First-principles data

Formula  Symmetry  Case  Theory  Magnetization M [Bohr magnetons per atom]
β-Co2As2O7  C2/m  at 10 GPa  DFT-PBEsol  0.55